Calculated properties

Crystal  Symmetry  Functional  E_form [eV/atom]
ZrTa2Ga4  No. 139  MACE-MPA-0 (machine-learned potential)  -0.3
SrIrIn2  Cmcm  r²SCAN+rVV10  -0.5